First-principles data

- AlSeAt in C2/m, #12, neutral V(At), 36-atom simulation cell: HSE06+D3(BJ) calculated widest band gap in the vicinity of the Fermi level 1.660 eV, calculated gap between the highest occupied and lowest unoccupied levels 1.660 eV, total spin moment m_s of the cell 1 Bohr magnetons, max. atomic spin moment m_s 0.223 Bohr magnetons
- MgZn5Se4Te2 in P31m, As substituting for Se (site 1 of 2), 1 in 12: HSE06 hybrid DFT calculated widest band gap in the vicinity of the Fermi level 2.233 eV, calculated gap between the highest occupied and lowest unoccupied levels 0.000 eV
- WN2 in Fd-3m, #227: GW (G₀W₀@PBEsol) calculated widest band gap in the vicinity of the Fermi level 1.327 eV, calculated gap between the highest occupied and lowest unoccupied levels 1.327 eV
- In2TeSe in Cm, #8, As(Se), 1 of 9 replaced: r²SCAN+D3(BJ) calculated widest band gap in the vicinity of the Fermi level 0.618 eV, calculated gap between the highest occupied and lowest unoccupied levels 0.000 eV
- SrPb2Ti3O9 in Pm, #6: HSE06 hybrid DFT calculated widest band gap in the vicinity of the Fermi level 3.267 eV, calculated gap between the highest occupied and lowest unoccupied levels 3.267 eV
- KAg3ZrSe4 in P-43m, #215: TM calculated widest band gap in the vicinity of the Fermi level 1.212 eV, calculated gap between the highest occupied and lowest unoccupied levels 1.212 eV
- Cd7S5Se2 in I-4m2, #119: HSE06 hybrid DFT calculated widest band gap in the vicinity of the Fermi level 1.818 eV, calculated gap between the highest occupied and lowest unoccupied levels 1.818 eV
- Hf3Zr2SSe9 in P3m1, #156: HSE06+D3(BJ) calculated widest band gap in the vicinity of the Fermi level 1.029 eV, calculated gap between the highest occupied and lowest unoccupied levels 1.029 eV
- InGaO3 II: revM06 calculated widest band gap in the vicinity of the Fermi level 5.282 eV, calculated gap between the highest occupied and lowest unoccupied levels 5.282 eV [expt.: InGaO3 (β-Ga2O3 type, C2/m): band gap 3.3 eV (approximate)]
- Zn4SSeTe2 in I-4, #82, Cl(Se), 1 of 4 replaced: vdW-DF3-opt1 calculated widest band gap in the vicinity of the Fermi level 1.138 eV, calculated gap between the highest occupied and lowest unoccupied levels 0.000 eV
- cubic perovskite KTaO3, Cs(K), 25% Cs doping: DFT (PBEsol) calculated widest band gap in the vicinity of the Fermi level 2.013 eV, calculated gap between the highest occupied and lowest unoccupied levels 2.013 eV [expt.: KTaO3 (Pm-3m): band gap 3.5 eV (n-type)]
- ZnIn2SiO6 in R-3, #148: HSE06 hybrid DFT calculated widest band gap in the vicinity of the Fermi level 3.434 eV, calculated gap between the highest occupied and lowest unoccupied levels 3.434 eV
- ScSbO4 in C2/c, #15: HSE06 hybrid DFT calculated widest band gap in the vicinity of the Fermi level 4.346 eV, calculated gap between the highest occupied and lowest unoccupied levels 4.346 eV
- SrNi2As2O8 in R-3, #148, neutral V(O) (4-fold site), 52-atom simulation cell: r2SCAN meta-GGA calculated widest band gap in the vicinity of the Fermi level 2.369 eV, calculated gap between the highest occupied and lowest unoccupied levels 2.369 eV
- Mg2Cd2SeTe3 in C2: r²SCAN+D3(BJ)-ATM calculated widest band gap in the vicinity of the Fermi level 1.713 eV, calculated gap between the highest occupied and lowest unoccupied levels 1.713 eV
- chalcopyrite-type CuPN2: HSEsol calculated widest band gap in the vicinity of the Fermi level 3.293 eV, calculated gap between the highest occupied and lowest unoccupied levels 3.293 eV
- In5Al2NP6 in Cm, #8: HSE06 hybrid DFT calculated widest band gap in the vicinity of the Fermi level 1.058 eV, calculated gap between the highest occupied and lowest unoccupied levels 1.058 eV
- RbTlIn2I4 in P2/m, #10: HSE06 hybrid DFT calculated widest band gap in the vicinity of the Fermi level 2.642 eV, calculated gap between the highest occupied and lowest unoccupied levels 2.642 eV
- KBiSSe in R3m, #160, neutral V(Se), 28-atom simulation cell: HSE06 hybrid DFT calculated widest band gap in the vicinity of the Fermi level 1.620 eV, calculated gap between the highest occupied and lowest unoccupied levels 1.620 eV
- Sr2TaNO3 in Cmcm: DD-r²SCANH calculated widest band gap in the vicinity of the Fermi level 2.606 eV, calculated gap between the highest occupied and lowest unoccupied levels 2.606 eV
- GeSiN2O in Pmm2, #25, P(N) (next to 1 Ge and 2 Si), 1 of 16 replaced: HSE06 hybrid DFT calculated widest band gap in the vicinity of the Fermi level 4.577 eV, calculated gap between the highest occupied and lowest unoccupied levels 4.577 eV
- Sn2Pb19S15Se6 in P1, #1, short dopant–dopant distance: HISS calculated widest band gap in the vicinity of the Fermi level 0.656 eV, calculated gap between the highest occupied and lowest unoccupied levels 0.656 eV
- Tl2ZrBr6 in R-3, #148, In(Tl), 1 of 8 replaced: HSE06 hybrid DFT calculated widest band gap in the vicinity of the Fermi level 3.148 eV, calculated gap between the highest occupied and lowest unoccupied levels 3.148 eV
- SnGe3Te4 in Pm, #6, neutral Sn(Te) (site 4 of 4), 32-atom simulation cell: r²SCAN+rVV10 calculated widest band gap in the vicinity of the Fermi level 0.227 eV, calculated gap between the highest occupied and lowest unoccupied levels 0.000 eV